Calculated properties

According to r2SCAN+rVV10, acetylacetone (enol) adsorbed on amorphous SiO2 with 4.1 OH per nm² (molecular adsorbate, areal density 0.69 nm⁻²) (remark: one small patch, and a learned potential made the glass; the surface is metastable, as it has a lower form) has a Q_Bader(adsorbate), net of 0.04 e and an adsorption-induced vacuum level shift of -0.14 eV.
According to rev-vdW-DF2, CH3NC(CH3)NCH adsorbed on Al/Co-terminated CoAl(110) has an adsorbate net charge from Bader charge analysis of -1.28 e, a work function change upon adsorption at one adsorbate per 0.91 nm² of -1.49 eV and a maximum harmonic vibrational wavenumber of the adsorbate of 3063 1/cm.
At the rev-vdW-DF2 level, Ti(N(CH3)2)2(HCl)(NH) adsorbed on N/Ti-terminated TiN(100) shows an adsorbate net charge from Bader charge analysis of -0.39 e, a work function change upon adsorption at one adsorbate per 1.07 nm² of -0.52 eV and a maximum harmonic vibrational wavenumber of the adsorbate of 3404 1/cm.
At the rev-vdW-DF2 level, CH2OH adsorbed on Al/Rh-terminated RhAl(110) shows an adsorbate net charge from Bader charge analysis of -0.41 e, a work function change upon adsorption at one adsorbate per 1.01 nm² of -0.57 eV and a maximum harmonic vibrational wavenumber of the adsorbate of 3582 1/cm.
At the r2SCAN+rVV10 level, GaMe3 adsorbed on fluorinated α-Al2O3(0001), with 15.3 bridging F per nm² (molecular adsorbate, areal density 0.73 nm⁻²) shows a Q_Bader(adsorbate), net of 0.03 e and an adsorption-induced vacuum level shift of 0.03 eV.
At the r2SCAN+rVV10 level, NH3 adsorbed on bare ZrN(100) (coverage 0.73 per nm², intact) (remark: the program warned about an electronic state) shows a Q_Bader(adsorbate), net of -0.01 e and a ΔΦ of -0.22 eV.
At the rev-vdW-DF2 level, Ni(CH3CH(CH3)NC(CH2)NCH(CH3)CH3) adspecies on the Si-terminated (111) surface of NiSi2 shows an adsorbate net charge from Bader charge analysis of -1.34 e, a work function change upon adsorption at one adsorbate per 1.54 nm² of -0.61 eV and a maximum harmonic vibrational wavenumber of the adsorbate of 3044 1/cm.
At the r2SCAN+rVV10 level, HfCl4 adsorbed on 4H-SiC(0001), with one OH on each top Si atom (coverage 1.02 per nm², intact) (remark: an idealized termination) shows a Q_Bader(adsorbate), net of 0.02 e and an adsorption-induced vacuum level shift of 0.07 eV.
According to rev-vdW-DF2, O adatom on the Ru(0001) surface with an initial O areal density of 7.5 nm⁻² (surface cell area 1.59 nm²) has an adsorbate net charge from Bader charge analysis of -0.77 e, a Δφ on adsorption of 0.11 eV and a maximum harmonic vibrational wavenumber of the adsorbate of 566 1/cm.
According to r2SCAN+rVV10, (2,4-dimethylpentadienyl)(ethylcyclopentadienyl)ruthenium adsorbed on β-Si3N4(0001) with 6.0 F and 6.0 NH per nm² (molecular adsorbate, areal density 0.67 nm⁻²) has a Q_Bader(adsorbate), net of 0.04 e and an adsorption-induced vacuum level shift of -0.27 eV.
At the r2SCAN+rVV10 level, CH3F adsorbed on the clean Si-Co-Si-terminated CoSi2(111) surface (molecular adsorbate, areal density 0.91 nm⁻²) shows a Q_Bader(adsorbate), net of -0.02 e and a ΔΦ of -0.32 eV.
At the rev-vdW-DF2 level, Ti(CH3CH(CH3)O)(CH3C(CH3)O) adsorbed on Si-terminated C49-TiSi2(021) (axes a < c < b) (remark: the surface itself rearranges) shows an adsorbate net charge from Bader charge analysis of -0.21 e, a work function change upon adsorption at one adsorbate per 1.36 nm² of -0.96 eV and a maximum harmonic vibrational wavenumber of the adsorbate of 3022 1/cm.
According to rev-vdW-DF2, RhCl(PF3)2* on NH-precovered Rh(111), 5.7 NH nm⁻² (surface cell area 1.57 nm²) has an adsorbate net charge from Bader charge analysis of -0.58 e, a Δφ on adsorption of 0.80 eV and a maximum harmonic vibrational wavenumber of the adsorbate of 814 1/cm.
According to r2SCAN+rVV10, hexafluoroacetylacetone (enol) adsorbed on hydroxylated hexagonal La2O3(0001), with 10.0 OH per nm² (molecular adsorbate, areal density 0.83 nm⁻²) (remark: one of several forms of this termination; the surface is metastable, as it has a lower form; a bond of the surface opens) has a Q_Bader(adsorbate), net of -0.43 e and an adsorption-induced vacuum level shift of 1.34 eV.
At the rev-vdW-DF2 level, CH3CHC adsorbed on the Ir(111) surface shows an adsorbate net charge from Bader charge analysis of -0.27 e, a work function change upon adsorption at one adsorbate per 1.03 nm² of -0.59 eV and a maximum harmonic vibrational wavenumber of the adsorbate of 3017 1/cm.
According to rev-vdW-DF2, Ti(N(CH3)2)2(C2H5)Cl adsorbed on Al-terminated Al3Ti(110) has an adsorbate net charge from Bader charge analysis of -1.51 e, a work function change upon adsorption at one adsorbate per 1.87 nm² of -0.56 eV and a maximum harmonic vibrational wavenumber of the adsorbate of 3055 1/cm.
According to r2SCAN+rVV10, Pt(MeCp)Me3 adsorbed on Si(100)-(2×1), with one Cl on each dimer atom (molecular adsorbate, areal density 0.85 nm⁻²) has a Q_Bader(adsorbate), net of 0.02 e and an adsorption-induced vacuum level shift of -0.07 eV.
According to rev-vdW-DF2, RuH2(PF3) adsorbed on Ru/Si-terminated CsCl-type RuSi(110) has an adsorbate net charge from Bader charge analysis of -0.81 e, a work function change upon adsorption at one adsorbate per 0.97 nm² of 0.28 eV and a maximum harmonic vibrational wavenumber of the adsorbate of 1486 1/cm.
At the r2SCAN+rVV10 level, a freestanding MoS2 monolayer with adsorbed CH3 (molecular adsorbate, areal density 0.72 nm⁻²) (remark: the gap nearly closes, so it's sensitive to the cell and method) shows a Q_Bader(adsorbate), net of 0.17 e, an adsorption-induced vacuum level shift of -0.53 eV and an absolute Hirshfeld spin moment of the adsorbate of 0.00 μB.
According to rev-vdW-DF2, the H2O adsorbate on the Mo(110) slab with a pre-existing adlayer of 2.3 Cp rings/nm² (surface cell area 1.75 nm²) has an adsorbate net charge from Bader charge analysis of -0.09 e, a Δφ on adsorption of 0.08 eV and a maximum harmonic vibrational wavenumber of the adsorbate of 3427 1/cm.
At the rev-vdW-DF2 level, MoO(HCl)N on Mo/N-terminated β-Mo2N(001) (remark: some starts fell apart, so it may be short-lived) shows an adsorbate net charge from Bader charge analysis of -0.96 e, a work function change upon adsorption at one adsorbate per 1.08 nm² of -0.61 eV and a maximum harmonic vibrational wavenumber of the adsorbate of 2291 1/cm.
According to r2SCAN+rVV10, Hf(NMe2)4 adsorbed on bare monoclinic HfO2(-111) (molecular adsorbate, areal density 0.76 nm⁻²) has a Q_Bader(adsorbate), net of 0.09 e and an adsorption-induced vacuum level shift of -0.54 eV.
At the rev-vdW-DF2 level, CH2 adsorbed on Co(0001) shows an adsorbate net charge from Bader charge analysis of -0.47 e, a work function change upon adsorption at one adsorbate per 0.85 nm² of -0.30 eV and a maximum harmonic vibrational wavenumber of the adsorbate of 2966 1/cm.
According to rev-vdW-DF2, AlHCl on the Al-terminated (110) surface of Al3Ta has an adsorbate net charge from Bader charge analysis of -0.44 e, a work function change upon adsorption at one adsorbate per 1.4 nm² of 0.36 eV and a maximum harmonic vibrational wavenumber of the adsorbate of 1267 1/cm.
According to r2SCAN+rVV10, Pt(MeCp)Me3 adsorbed on amorphous InGaZnO4 with 6.9 OH per nm² (molecular adsorbate, areal density 0.86 nm⁻²) (remark: one small patch, and a learned potential made the glass; the surface is metastable, as it has a lower form) has a Q_Bader(adsorbate), net of 0.03 e and an adsorption-induced vacuum level shift of -0.17 eV.
At the r2SCAN+rVV10 level, HfCl4 on the bare MgO(100) surface (molecular adsorbate, areal density 0.71 nm⁻²) (remark: a bond of the surface opens) shows a Q_Bader(adsorbate), net of -0.40 e and an adsorption-induced vacuum level shift of 0.95 eV.
According to r2SCAN+rVV10, CHF3 on the bare Cu2O(111) surface (molecular adsorbate, areal density 0.81 nm⁻²) (remark: the surface is metastable, as it has a lower form) has a Q_Bader(adsorbate), net of -0.04 e and an adsorption-induced vacuum level shift of -0.04 eV.
At the r2SCAN+rVV10 level, SiMe2(NMe2)2 adsorbed on bare Ti(0001) (molecular adsorbate, areal density 0.84 nm⁻²) (remark: the slab's magnetism is unchecked; the slab's magnetism is probably much exaggerated; at best metastable, as a reacted form is lower in r2SCAN+rVV10; some Bader basins are ill defined) shows a Q_Bader(adsorbate), net of -0.28 e.
According to r2SCAN+rVV10, Pt(MeCp)Me3 adsorbed on bare RuAl(110) (molecular adsorbate, areal density 1.00 nm⁻²) (remark: partly dissociated, with a bond stretched by over 18%; at best metastable, as a reacted form is lower in r2SCAN+rVV10) has a Q_Bader(adsorbate), net of -1.58 e and a ΔΦ of -0.91 eV.
According to rev-vdW-DF2, star-C4 adsorbed on Si-terminated PtSi(011) (axes b < a < c) (star-C4: three bare carbon atoms around a fourth) (remark: the surface itself rearranges) has an adsorbate net charge from Bader charge analysis of -3.26 e, a work function change upon adsorption at one adsorbate per 1.58 nm² of -0.08 eV and a maximum harmonic vibrational wavenumber of the adsorbate of 1175 1/cm.
According to r2SCAN+rVV10, GaCl3 on Si0.5Ge0.5(100)-(2×1):H, one H on every dimer atom (molecular adsorbate, areal density 0.82 nm⁻²) (remark: one random arrangement of the alloy; at best metastable, as a reacted form is lower in r2SCAN+rVV10) has a Q_Bader(adsorbate), net of -0.17 e and an adsorption-induced vacuum level shift of 0.72 eV.
According to r2SCAN+rVV10, BuOH adsorbed on amorphous Si2N2O with 1.7 NH2, 3.4 OH and 3.4 NH per nm² (molecular adsorbate, areal density 0.85 nm⁻²) (remark: one small patch, and a learned potential made the glass; the surface is metastable, as it has a lower form) has a Q_Bader(adsorbate), net of 0.01 e and an adsorption-induced vacuum level shift of -0.25 eV.